NaFe2F6 (#3) by r2SCAN+U (remark: the magnetic order is undecided) => highest magnetic moment on any atom 4.04 Bohr magnetons, μ_0M_s 0.00 T, E(lowest non-FM order) − E(FM) -27.3 meV per magnetic atom
ZnInON (#156) by HSE06 => theoretical lowest direct bandgap 1.08 eV
Mn6PtAu2 (#69) by r2SCAN => calculated density 11.04 g/cm³, energy above the convex hull of competing phases 10 meV atom⁻¹, cohesion energy 3.95 eV atom⁻¹, DOS at the Fermi level 0.47 per eV per atom
CaLu2O4 (#63) by HSE06 => theoretical lowest direct bandgap 5.00 eV, calculated density 8.01 g/cm³; vs lab value: CaLu2O4 (CaFe2O4 type, Pnma): density = 8.09 g/cm³ (single crystal, X-ray diffraction)
Fe4RuRh3 (P4/mmm) by r2SCAN => formation energy from the elements -0.2 eV atom⁻¹
Hf4CoP (#97) by r2SCAN => formation energy from the elements -0.7 eV atom⁻¹
Na2MoO4 (Fd-3m) by HSE06 => theoretical lowest direct bandgap 6.16 eV, calculated density 3.61 g/cm³, energy above the convex hull of competing phases -107 meV atom⁻¹; vs lab value: optical gap = 4.57 eV (absorption edge from [F(R)hv]^2 plot, UV-Vis diffuse reflectance), density = 3.5 g/cm³
Pb2O3 (#182) by HSE06 => theoretical lowest direct bandgap 3.03 eV
NaBiF6 (#148) by r2SCAN => shear elastic modulus 9.1 GPa, tensile modulus 21 GPa
AsTeS (#32) by r2SCAN+D4 => average volume per atom 32 Å³ per atom
MoMn3B4 (#31) by r2SCAN => average volume per atom 9 Å³ per atom
RbCoO2 (#122) by r2SCAN => calculated density 4.61 g/cm³, energy above the convex hull of competing phases 12 meV atom⁻¹, cohesion energy 4.22 eV atom⁻¹; vs lab value: RbCoO2 (orthorhombic, Pbca): density = 4.46 g/cm³ (powder, directly measured, not X-ray density)
Zr2I3Br (Cm) by r2SCAN+rVV10 => magnetic moment per atom 0.0 μ_B/atom
RbTl3 (#194) by r2SCAN => magnetic moment per atom 0.0 μ_B/atom
K2NiBr6 (#164) by r2SCAN+rVV10 => magnetic moment per atom 0.0 μ_B/atom
YScCu2Ge2 (#164) by r2SCAN => calculated density 6.35 g/cm³, energy above the convex hull of competing phases 20 meV atom⁻¹, cohesion energy 4.67 eV atom⁻¹, DOS at the Fermi level 0.29 per eV per atom
Mg2Co3O6 (#12) by r2SCAN => calculated density 5.22 g/cm³, energy above the convex hull of competing phases 171 meV atom⁻¹, cohesion energy 4.93 eV atom⁻¹
Sr3CdCl8 (#166) by vdW-DF3-opt2 => calculated density 3.17 g/cm³
U2AsP (#166) by r2SCAN => average volume per atom 24 Å³ per atom
NaPt2Au3 (P6/mmm) by r2SCAN => magnetic moment per atom 0.0 μ_B/atom
RuWN2 (#160) by rev-vdW-DF2 => average volume per atom 10 Å³ per atom
GaSbO4 (#65) by r2SCAN => calculated density 6.57 g/cm³, energy above the convex hull of competing phases -99 meV atom⁻¹, cohesion energy 4.59 eV atom⁻¹; vs lab value: GaSbO4 (tetragonal, P42/mnm): density = 6.57 g/cm³
HfIrGa2 (#63) by r2SCAN => formation energy from the elements -0.7 eV atom⁻¹
RbSrCl3 (#107) by r2SCAN+rVV10 => magnetic moment per atom 0.0 μ_B/atom